First-principles data

rhombohedral CaBiF6 (space group R-3, no. 148) by r2SCAN shifted to the HSE06 gap → ordinary-ray index of refraction at a wavelength of 589 nm 1.46, index of refraction for c-polarized light (589 nm) 1.42
trigonal Y2SiCl2 (space group P-3m1, no. 164) by r2SCAN+rVV10 shifted to the HSE06 gap → refractive index at a wavelength of 589 nm 1.89
CaMoO3 (space group P21/c) by r2SCAN+U shifted to the HSE06 gap → refractive index at a wavelength of 589 nm 2.71
orthorhombic GeTe (space group Cmcm, no. 63) by r2SCAN+rVV10 shifted to the HSE06 gap → refractive index at a wavelength of 589 nm 3.18; vs measured: GeTe (R3m): refractive index 6 (polycrystal, 298 K, zero-frequency limit, electronic part only)